Computed values

Task: estimate the r2SCAN result for YbPd2Al3 (P6/mmm).
Answer: nearest neighbours (Pd–Al) 2.56 Å and nearest neighbours (Yb–Pd) 2.96 Å

Q: What does r2SCAN give for Sr12MgZn6 (Im-3)?
A: The bulk modulus is 18 GPa.

Task: estimate the r2SCAN result for CoIn2 (P-1).
Answer: mean Bader basin volume (Co) 14.6 Å³ and mean Bader basin volume (In) 20.5 Å³

Q: What does r2SCAN give for pyrite-type PdS2 (Pa-3)?
A: The plasma frequency is 4.70 eV, the rms Fermi velocity is 5.02 ×10⁵ m/s and the resistivity times mean free path is 12.3 ×10⁻¹⁶ Ω m².

Task: estimate the HSE06 result for Ag(PF6)2 (P-1).
Answer: sizes of the largest moments within atomic spheres (Ag) 0.66 μB

Task: estimate the r2SCAN result for Y3RhIn3Ge2 (P-62m).
Answer: reflectance (450 nm) 55 %, reflectance (550 nm) 48 %, reflectance (633 nm) 51 % and reflectance (650 nm) 50 %

Task: estimate the r²SCAN+U result for Fe3CrSb2(PO4)6 (R3).
Answer: nearest neighbours (P–O) 1.51 Å, nearest neighbours (Fe–O) 1.88 Å, nearest neighbours (Cr–O) 1.98 Å and nearest neighbours (Sb–O) 2.07 Å

Q: What does r2SCAN give for UNi4Sn (F-43m)?
A: The electrons per atom (filled shells, U 6d) is 3.4, the band centre from the Fermi level (filled shells, U 6d) is -3.66 eV, the electrons per atom (filled shells, U 5f) is 3.0, the band centre from the Fermi level (filled shells, U 5f) is -1.12 eV, the electrons per atom (filled shells, Ni 3d) is 8.8 and the band centre from the Fermi level (filled shells, Ni 3d) is -2.08 eV.

Task: estimate the r2SCAN result for Hf2CrAl3 (P63/mmc).
Answer: quadrupole coupling size (Cr) 9.88 MHz, highest NQR line (Cr) 4.94 MHz, field gradient Vzz (Al) -1.54 ×10²¹ V/m², field gradient's asymmetry (Al) 0.32, quadrupole coupling size (Al) 5.46 MHz and highest NQR line (Al) 1.61 MHz

Q: What does r2SCAN give for Mg3Rh3In (R-3m)?
A: The interband ε2 (3 eV) is 7.9 and the interband ε2 (5 eV) is 6.2.

Q: What does r2SCAN give for LaYW2C3 (Cm)?
A: The states at the Fermi level per eV per atom of its element (La 5d) is 0.27, the states at the Fermi level per eV per atom of its element (La 4f) is 0.053, the states at the Fermi level per eV per atom of its element (Y 4d) is 0.24, the states at the Fermi level per eV per atom of its element (W 5d) is 0.37 and the states at the Fermi level per eV per atom of its element (C 2p) is 0.081.

Q: What does r2SCAN give for Co3RuAl4 (P4/mmm)?
A: The elastic constant (C11) is 314 GPa, the elastic constant (C12) is 102 GPa, the elastic constant (C13) is 116 GPa, the elastic constant (C33) is 350 GPa, the elastic constant (C44) is 146 GPa and the elastic constant (C66) is 151 GPa.

Task: estimate the r2SCAN result for Pd5AlSe (P4/mmm).
Answer: electrons per atom (filled shells, Pd 4d) 9.3, band centre from the Fermi level (filled shells, Pd 4d) -3.25 eV, electrons per atom (filled shells, Al 3p) 1.9, band centre from the Fermi level (filled shells, Al 3p) -4.30 eV, electrons per atom (filled shells, Se 4p) 4.3 and band centre from the Fermi level (filled shells, Se 4p) -5.43 eV

Q: What does r2SCAN give for CaPd5In2 (I4/mmm)?
A: The colour CIELAB (L*) is 79, the colour CIELAB (a*) is 2, the colour CIELAB (b*) is 7 and the colour CIELAB (C*) is 7.

Q: What does r2SCAN give for VCo7 (Fm-3m)?
A: The elastic constant (C11) is 252 GPa, the elastic constant (C12) is 143 GPa and the elastic constant (C44) is 161 GPa.

Q: What does r2SCAN give for orthorhombic triiron boride (Pnma)?
A: The field gradient Vzz (B) is 0.26 ×10²¹ V/m², the field gradient's asymmetry (B) is 0.30, the quadrupole coupling size (B) is 0.259 MHz and the highest NQR line (B) is 0.131 MHz.